DFT results

r2SCAN+rVV10 gives perovskite BaTiO3 with 1 Ga substituting for Ti and 1 H interstitial per 8 formula units (most stable configuration found, fully relaxed cell, P1 symmetry) (remark: not checked against measurements) a mean bond length of Ba of 2.832 Å, a shortest bond of Ba of 2.703 Å, an effective coordination number of Ba of 11.8, a largest displacement of Ba from its ideal site of 0.18 Å, a mean bond length of Ti of 1.952 Å and a shortest bond of Ti of 1.842 Å.
r2SCAN+rVV10 predicts that perovskite BaTiO3 with 1 La and 1 Li both substituting for Ba per 8 formula units (most stable configuration found, cell and ions fully relaxed, P4mm symmetry) (remark: not checked against measurements) has a mean bond length of Ba of 2.813 Å, a shortest bond of Ba of 2.742 Å, an effective coordination number of Ba of 11.8, a largest displacement of Ba from its ideal site of 0.20 Å, a mean bond length of Li of 2.107 Å and a shortest bond of Li of 2.107 Å.